Calculated properties

r2SCAN predicts that an O atom (bonded to 2 In and 2 Zn; 3.78 Å from the defect) at an O vacancy with one H 3.7 Å away (charge -1; as H on metal; the missing O was bonded to 1 In and 2 Zn; the metals nearest to the vacant site are In at 1.7 Å, Zn at 1.8 Å, Zn at 1.9 Å, Zn at 2.5 Å and Zn at 3.2 Å) in InGaZnO4 (amorphous, low density, 5.24 g/cm³) (remark: not checked against measurements; a learned potential made the glass; metals trap two of the electrons, and in HSE06 such forms are almost never as stable as charge +1; without the cell's charged background, about 0.2 eV higher per unit of positive charge; with the core hole its sign may differ) has an initial-state O 1s binding-energy shift (relative to its element's mean in the defect-free film) of -0.58 eV and an initial-state O 1s binding-energy shift (relative to the same atom without the defect) of -0.13 eV.

HSE06 on r2SCAN geometries predicts that an O atom (bonded to 3 In at 2.03 to 2.26 Å) in amorphous In-Ga-Zn-O (In:Ga:Zn = 5:1:3) (melt-quench model no. 5, without defects) (remark: such values missed their lab check; a learned potential made the glass) has a quadrupole coupling C_Q of ¹⁷O of 4.36 MHz.

r2SCAN predicts that an O atom (bonded to 2 In, 1 Ga and 1 Zn; 3.65 Å from the defect) at an O vacancy holding two H (charge +2; as one H on metal and a hydroxyl; the missing O was bonded to 3 In and 1 Zn; nearest metals In at 2.1 Å, In at 2.2 Å, Zn at 2.7 Å, In at 2.7 Å and Zn at 2.9 Å) in amorphous In-Ga-Zn-O (In:Ga:Zn = 3:1:1) (remark: not checked against measurements; a learned potential made the glass; without the cell's charged background, about 0.2 eV higher per unit of positive charge; with the core hole its sign may differ) has an initial-state O 1s binding-energy shift (relative to its element's mean in the defect-free film) of 0.36 eV and an initial-state O 1s binding-energy shift (relative to the same atom without the defect) of 0.15 eV.

rev-vdW-DF2 on r2SCAN+rVV10 geometries predicts that the reaction La-O + HCl → La-Cl + H-O of one molecule with one La-O bond in LaAlO3 in non-crystalline form (one representative site: d(La–O) = 2.7 Å, attacked La neighbors 7 O, leaving O neighbors 2 Al + 2 La, ∠La–O–X = 77°, 92°, 134° from this bond) (remark: the same calculation in r2SCAN+rVV10 missed its lab check on reaction energies; a learned potential made the glass; other bonds change too; the search is unsure in glasses with a metal; the molecule falls apart with no barrier; the attacked bond doesn't fully break; includes a lasting rearrangement of the glass) has a reaction energy (from the free gas and the empty glass, negative if favourable) of -0.32 eV.

HSE06 ΔSCF on r2SCAN geometries predicts that a Zr_Al-Y_Al pair in α-Al2O3 (charge +1, atom: Zr with 6 O at 2.00 to 2.12 Å, part of the defect) (remark: such values missed their lab check, which had only other elements) has a core-level Zr 3d binding-energy shift (relative to Zr on Al's site at charge +1) of -0.18 eV.

r2SCAN ΔSCF gives an O_i-Hf_Ga pair in β-Ga2O3 (charge +1, on the Ga site with 6 O at 1.94 to 2.07 Å and the O site with 3 Ga at 1.84 to 1.94 Å, atom: Ga with 5 O at 1.82 to 2.05 Å, 2.1 Å from the defect) (remark: such values missed their lab check, which had only other elements) a core-level Ga 2p binding-energy shift (relative to the same site in the perfect crystal) of 0.77 eV, a core-level Ga 2p binding-energy shift (relative to the mean over Ga's sites in the perfect crystal) of 0.82 eV, an initial-state part of the Ga 2p shift (relative to the same site in the perfect crystal) of 0.74 eV and a final-state (screening) part of the Ga 2p shift (relative to the same site in the perfect crystal) of 0.03 eV.

DD-RSH-CAM gives the Li_Al defect in wurtzite AlN a distance from the Li atom to its nearest neighbour, N (charge +1) of 1.86 Å and a displacement of the Li atom from the lattice site (charge +1) of 0.16 Å.

rev-vdW-DF2 predicts that the band of the symmetric C-H stretch of CH3 bonded to three Ru (one mode per cell) at the reacting site after the step OMe* → O* + CH3* (earlier: OMe is adsorbed alone) on adsorbate-free Ru(0001) (cell area 1.0 nm²) (remark: such values missed their lab check in r2SCAN+rVV10; the product may have lower forms) has a harmonic wavenumber of 2702 cm-1.

r2SCAN gives an O atom (bonded to 2 In and 2 Zn; 2.83 Å from the defect) at interstitial H (charge +1; as a hydroxyl; nearest metals Zn at 2.3 Å, Zn at 2.5 Å, In at 2.7 Å, In at 2.7 Å and In at 2.7 Å) in amorphous In-Zn oxide (In:Zn = 1:2) (remark: not checked against measurements; a learned potential made the glass; without the cell's charged background, about 0.2 eV higher per unit of positive charge; with the core hole its sign may differ) an initial-state O 1s binding-energy shift (relative to its element's mean in the defect-free film) of 0.01 eV and an initial-state O 1s binding-energy shift (relative to the same atom without the defect) of 0.07 eV.

rev-vdW-DF2 predicts that Ta_Ti defect at a depth of 4.6 Å in Si/Ti-terminated C54-TiSi2(131) (lattice parameters a < b < c) has a height of Ta above the clean surface's top atoms of -4.58 Å, a displacement of Ta from the lattice site of 0.01 Å, a distance from Ta to the nearest Si of 2.58 Å, a distance from Ta to the nearest Ti of 3.19 Å, a Bader charge of Ta of 0.74 e and a largest displacement of a host atom of 0.06 Å.

r2SCAN ΔSCF predicts that a H_i-Zn_Cu pair in cuprite (Cu2O) (charge 0, atom: O with 3 Cu at 1.82 to 1.92 Å and 1 Zn at 1.95 Å, 1.9 Å from the defect) (remark: such values missed their lab check) has a core-level O 1s binding-energy shift (relative to the perfect crystal) of -0.45 eV, an initial-state part of the O 1s shift (relative to the perfect crystal) of -0.34 eV and a final-state (screening) part of the O 1s shift (relative to the perfect crystal) of -0.11 eV.

harmonic transition-state theory on r2SCAN+rVV10//rev-vdW-DF2 gives the reaction SiBr4* → SiBr3* + Br* on Mo(111) (remark: the same calculation in rev-vdW-DF2 missed its lab check on barriers; it probably has a faster way to split; no saddle, as the path falls straight to the products; a reactant or product has no intact minimum; further bonds break past the saddle) a log10 of the backward rate constant in s⁻¹ (300 °C, per site at unit coverages) of -26.9.